[AM05] TiPtSi in #186, at the lattice parameters of TiCoSi: mean density of states in a window of roughly ±0.2 eV centred on E_F = 0.367 states/eV per atom
[PBEsol+SOC] Cs2MoBr5 in #123 (remark: not the ground state): mean density of states in a window of roughly ±0.2 eV centred on E_F = 0.392 states/eV per atom, max. atomic spin moment m_s = 2.405 Bohr magnetons, maximum magnitude of the site-projected orbital moment = 0.055 Bohr magnetons
[r²SCAN] CsCl-type NiMn, +1.5% strain applied along the [111] axis: mean density of states in a window of roughly ±0.2 eV centred on E_F = 0.526 states/eV per atom, average band velocity magnitude at E_F = 4.200 10⁵ m/s, spin polarization P close to the Fermi level = -38.93 %, max. atomic spin moment m_s = 3.889 Bohr magnetons, E(ε) − E(0) = 2.493 meV/atom, applied uniaxial stress (σ > 0 for tension) = 4.325 GPa
[HSE] LaPdGaAl2 in #44: mean density of states in a window of roughly ±0.2 eV centred on E_F = 0.355 states/eV per atom
[DFT-LDA] NiAl4Ga in P4/mmm: mean density of states in a window of roughly ±0.2 eV centred on E_F = 0.259 states/eV per atom
[TPSS] ScPdNiIn in #216: mean density of states in a window of roughly ±0.2 eV centred on E_F = 0.560 states/eV per atom, average band velocity magnitude at E_F = 5.535 10⁵ m/s
[r²SCAN+D3(BJ)] Sn2SSeTe2 in #156: mean density of states in a window of roughly ±0.2 eV centred on E_F = 0.177 states/eV per atom
[DFT-LDA] cubic Laves phase TiCr2: mean density of states in a window of roughly ±0.2 eV centred on E_F = 0.539 states/eV per atom
[HLE17] InAlBi2 in #160: mean density of states in a window of roughly ±0.2 eV centred on E_F = 0.043 states/eV per atom
[LDA (VWN)] Zr4AgZn3 in #123: mean density of states in a window of roughly ±0.2 eV centred on E_F = 0.588 states/eV per atom
[r²SCAN-L] LaTaAsO in P4/nmm, on the lattice of LaTaPO: mean density of states in a window of roughly ±0.2 eV centred on E_F = 0.445 states/eV per atom
[r²SCAN] HfYB4 in #47: mean density of states in a window of roughly ±0.2 eV centred on E_F = 0.188 states/eV per atom, isotropically averaged Drude plasma energy = 4.918 eV, bulk resistivity × MFP, directional mean = 15.20 10⁻¹⁶ Ω m²